Computed values

* SiC [#186], P substituting for C at an a-type threading edge dislocation (TED), 4H form, slip vector 1/3⟨11-20⟩ on (1-100), line sense along [0001], best core structure found by energy, defect repeat distance along the line 10.1 Å: dielectric-dependent r2SCAN hybrid on r2SCAN geometries (remark: the same calculation in r2SCAN missed its lab check in Si; may not be converged with the cell's size; a better reconstructed core would probably bind less) binding energy to the dislocation (positive if they attract, Fermi level at mid-gap, charge 0 at the core and +1 in the bulk) 3.91 eV
* GaAs [#216], N_As at the As core of the 30° Shockley partial dislocation, Burgers vector 1/6⟨112⟩, line along ⟨110⟩, glide plane (111), core structure: glide set, with its core atoms paired along the line, one defect per 16.0 Å of line: dielectric-dependent r2SCAN hybrid on r2SCAN geometries (remark: the same calculation in r2SCAN missed its lab check in Si; includes the potential of a charged line, which depends on the cell) binding energy to the dislocation (positive if they attract, Fermi level at mid-gap, charge -2 at the core and 0 in the bulk) 0.81 eV